compound & space group & functional & result \\
\hline
Tl2HgGe2Cl6 & P-1 & r2SCAN+rVV10 & number of 6s electrons per thallium atom in filled states 1.9; occupied Tl 6s band centre relative to the VBM -4.18 eV; number of 6p electrons per thallium atom in filled states 0.8; number of 5d electrons per mercury atom in filled states 10; occupied Hg 5d band centre relative to the VBM -5.38 eV; number of 4s electrons per germanium atom in filled states 1.8 \\
trigonal La$_3$N$_2$ & P$\bar{3}$m1, No. 164 & r2SCAN+rVV10 & σ$_{abs}$/V for a small spherical nanoparticle in water at λ = 400–700 nm 21 μm²/μm³; σ$_{abs}$/V for a small spherical nanoparticle in water at λ = 700–1350 nm 13 μm²/μm³ \\
Mo2Ru5GaB2 & P4/mbm & r2SCAN & average net Bader charge per Mo atom 0.90 e; average net Bader charge per Ru atom -0.39 e; average net Bader charge per Ga atom 0.43 e; average net Bader charge per B atom -0.15 e \\
trigonal NaAgCdS$_2$ & P3m1, No. 156 & r2SCAN & energy separation ΔE to the next valence band 0.00 eV \\
AlVO4 & Pnc2 & r2SCAN shifted to the HSE06 gap & real part of the refractive index for E ∥ a at 589 nm 2.67; refractive index along the b axis at 589 nm 2.72; real part of the refractive index for E ∥ c at 589 nm 2.33 \\
hexagonal La$_2$RuAl$_3$ & P6$_3$/mmc, No. 194 & r2SCAN & Re(ε) at 633 nm 4.4; imaginary part of the dielectric function at 633 nm 26 \\
tetragonal Ta$_4$CoRh & P4/mcc, No. 124 & r2SCAN & N(E$_F$) 0.67 per eV per atom \\
monoclinic SrAs$_2$O$_4$ & C2, No. 5 & r2SCAN+rVV10 shifted to the HSE06 gap & direct absorption onset at α = 1 μm⁻¹ 5.21 eV; calculated absorption onset energy minus bandgap 0.11 eV; direct absorption onset at α = 10 μm⁻¹ 5.48 eV; α at 589 nm (direct transitions only) 0.00 per μm; ideal PCE at 0.5 μm absorber thickness (direct transitions only) 0.0 % \\